According to transition-state theory on optB88-vdW//r2SCAN+rVV10, tetrakis(dimethylamido)zirconium adsorbed on a full inhibitor layer of acetylacetone (enol) (bound by Hacac → C5H7O2* + ½ H2; 2.7 per nm²) on bare copper(111) (A = 1.48 nm² per cell) (remark: not checked against measurements; with estimated vibrations) has a base-10 logarithm of the rate constant for desorption of the intact molecule in s⁻¹ at 150 °C of 9.6, a base-10 logarithm of the rate constant for desorption of the intact molecule in s⁻¹ at 250 °C of 11.4 and a base-10 logarithm of the rate constant for desorption of the intact molecule in s⁻¹ at 350 °C of 12.6. At the transition-state theory on HSE06-D3(BJ)//r2SCAN+rVV10 level, H2 adsorbed on a full inhibitor layer of acetylacetone (enol) (bound by Hacac + NH2* → C5H7O2* + NH3; 3.4 per nm²) on amorphous Si3N4 with 4.3 NH2 and 4.3 NH per nm² (1.16 nm² cell) (remark: r2SCAN+rVV10 missed its lab check on layers' densities and losses; one patch of a glass that a learned potential made; the slab has a lower form) shows a base-10 logarithm of the rate constant for desorption of the intact molecule in s⁻¹ at 150 °C of 12.8, a base-10 logarithm of the rate constant for desorption of the intact molecule in s⁻¹ at 250 °C of 12.8, a base-10 logarithm of the rate constant for desorption of the intact molecule in s⁻¹ at 350 °C of 12.8 and a base-10 logarithm of the rate constant for desorption of the intact molecule in s⁻¹ at 450 °C of 12.8. At the transition-state theory on ωB97M-V//r2SCAN+rVV10 level, (tert-butyl)phosphine adsorbed on Si(100)-(2×1) with H-Si-Si-H surface dimers (one H per dimer atom) (A = 1.18 nm² per cell) (remark: not checked against measurements) shows a base-10 logarithm of the rate constant for desorption of the intact molecule in s⁻¹ at 150 °C of 12.3. According to transition-state theory on optB88-vdW//r2SCAN+rVV10, trichloro(cyclopentadienyl)hafnium adsorbed on a full inhibitor layer of acetic acid (bound by AcOH → C2H3O2* + ½ H2; 7.4 per nm²), less one molecule per cell, on bare tungsten(110) (A = 1.48 nm² per cell) (remark: not checked against measurements; a better pose may have been missed; with estimated vibrations) has a base-10 logarithm of the rate constant for desorption of the intact molecule in s⁻¹ at 150 °C of 12.7. At the transition-state theory on ωB97M-V//r2SCAN+rVV10 level, (cyclopentadienyl)tris(dimethylamido)hafnium adsorbed on a full inhibitor layer of butylphosphonic acid (bound by BuPO3H2 + OH* → PC4H10O3* + H2O; 3.4 per nm²) on amorphous SiO$_{2}$ with 4.1 OH per 100 Å² of surface (A = 1.45 nm² per cell) (remark: not checked against measurements; one patch of a glass that a learned potential made; the slab has a lower form; with estimated vibrations) shows a base-10 logarithm of the rate constant for desorption of the intact molecule in s⁻¹ at 150 °C of 10.5 and a base-10 logarithm of the rate constant for desorption of the intact molecule in s⁻¹ at 250 °C of 12.2. According to transition-state theory on r2SCAN+rVV10, bis(ethylcyclopentadienyl)ruthenium adsorbed on a full inhibitor layer of (dimethylamino)trimethylsilane (bound by SiMe3(NMe2) → SiC5H14N* + ½ H2; 1.9 per nm²) on bare ruthenium(0001) (A = 1.57 nm² per cell) (remark: not checked against measurements; with estimated vibrations) has a base-10 logarithm of the rate constant for desorption of the intact molecule in s⁻¹ at 150 °C of 12.0. At the transition-state theory on optB88-vdW//r2SCAN+rVV10 level, Mo(CO)6 adsorbed on a full inhibitor layer of HCOOH (bound by HCOOH → CHO2* + ½ H2; 7.2 per nm²) on bare molybdenum(110) (A = 1.54 nm² per cell) (remark: not checked against measurements; with estimated vibrations) shows a base-10 logarithm of the rate constant for desorption of the intact molecule in s⁻¹ at 150 °C of 12.0 and a base-10 logarithm of the rate constant for desorption of the intact molecule in s⁻¹ at 250 °C of 12.9. At the transition-state theory on rev-vdW-DF2//r2SCAN+rVV10 level, butanethiol adsorbed on θ-TaN(0001), with a full layer of NH in the places of the next N (A = 0.89 nm² per cell) (remark: not checked against measurements; a structure isn't fully relaxed; its electronic state is in doubt) shows a base-10 logarithm of the rate constant for desorption of the intact molecule in s⁻¹ at 150 °C of 12.1. According to transition-state theory on rev-vdW-DF2//r2SCAN+rVV10, HfCl4 adsorbed on a full inhibitor layer of (dimethylamino)trimethylsilane (bound by SiMe3(NMe2) → SiC3H9* + C2H6N*; 1.3 per nm²) on bare C54-TiSi2(001) (1.57 nm² cell) (remark: not checked against measurements; it binds more strongly between the inhibitors; the slab has a lower form; with estimated vibrations) has a base-10 logarithm of the rate constant for desorption of the intact molecule in s⁻¹ at 150 °C of 12.3. According to transition-state theory on r2SCAN+rVV10, tetrakis(dimethylamido)hafnium adsorbed on a full inhibitor layer of butanal (bound by butanal → C4H7O* + ½ H2; 5.6 per nm²) on bare TiN(100) slab (A = 1.78 nm² per cell) (remark: not checked against measurements; with estimated vibrations) has a base-10 logarithm of the rate constant for desorption of the intact molecule in s⁻¹ at 150 °C of 12.4. At the transition-state theory on r2SCAN+rVV10 level, MoCl5 adsorbed on a full inhibitor layer of ethanol (bound by EtOH + OH* → C2H5O* + H2O; 4.7 per nm²) on amorphous Ta$_{2}$O$_{5}$ with 4.7 OH per 100 Å² of surface (A = 1.27 nm² per cell) (remark: not checked against measurements; it binds more strongly between the inhibitors; one patch of a glass that a learned potential made; rates may be too high at low temperature; the slab has a lower form; with estimated vibrations) shows a base-10 logarithm of the rate constant for desorption of the intact molecule in s⁻¹ at 250 °C of 12.6. At the transition-state theory on optB88-vdW//r2SCAN+rVV10 level, SiHCl3 adsorbed on Si$_{0.5}$Ge$_{0.5}$(100)(2×1) at 1 ML H coverage (one H on each dimer atom) (A = 1.22 nm² per cell) (remark: not checked against measurements; one random arrangement of the alloy) shows a base-10 logarithm of the rate constant for desorption of the intact molecule in s⁻¹ at 150 °C of 12.1 and a base-10 logarithm of the rate constant for desorption of the intact molecule in s⁻¹ at 250 °C of 12.8. According to transition-state theory on HSE06-D3(BJ)//r2SCAN+rVV10, H2 adsorbed on a full inhibitor layer of acetylacetone (enol) (bound by Hacac + OH* → C5H7O2* + H2O; 2.8 per nm²) on Cu$_{2}$O(100) surface bearing 5.6 bridging OH groups per nm², representing the native oxide of copper (A = 1.43 nm² per cell) (remark: r2SCAN+rVV10 missed its lab check on layers' densities and losses) has a base-10 logarithm of the rate constant for desorption of the intact molecule in s⁻¹ at 150 °C of 12.5, a base-10 logarithm of the rate constant for desorption of the intact molecule in s⁻¹ at 250 °C of 12.5, a base-10 logarithm of the rate constant for desorption of the intact molecule in s⁻¹ at 350 °C of 12.4 and a base-10 logarithm of the rate constant for desorption of the intact molecule in s⁻¹ at 450 °C of 12.3. According to transition-state theory on optB88-vdW//r2SCAN+rVV10, tetrakis(dimethylamido)hafnium adsorbed on a full inhibitor layer of acetic acid (bound by AcOH + OH* → C2H3O2* + H2O; 5.7 per nm²) on wurtzite CoO(0001) with 5.7 bridging OH per nm² (a model of cobalt's native oxide) (1.40 nm² cell) (remark: not checked against measurements; this method nearly closes the oxide's gap; with estimated vibrations) has a base-10 logarithm of the rate constant for desorption of the intact molecule in s⁻¹ at 150 °C of 11.6 and a base-10 logarithm of the rate constant for desorption of the intact molecule in s⁻¹ at 250 °C of 13.0. At the transition-state theory on ωB97M-V//r2SCAN+rVV10 level, H2 adsorbed on a full inhibitor layer of hexamethyldisilazane (bound by SiMe3(NHSiMe3) + H* → SiC3H9* + SiC3H11N; 2.7 per nm²) on amorphous Al2O3 with 7.2 OH per nm² (1.11 nm² cell) (remark: r2SCAN+rVV10 missed its lab check on layers' densities and losses; one patch of a glass that a learned potential made; the slab has a lower form) shows a base-10 logarithm of the rate constant for desorption of the intact molecule in s⁻¹ at 450 °C of 13.1. At the transition-state theory on HSE06-D3(BJ)//r2SCAN+rVV10 level, Mo(CO)6 adsorbed on H/4H-SiC(0001) (one H on every first-layer Si) (A = 0.98 nm² per cell) (remark: not checked against measurements; on the hexagonally stacked one of this polytype's two terraces) shows a base-10 logarithm of the rate constant for desorption of the intact molecule in s⁻¹ at 150 °C of 12.6.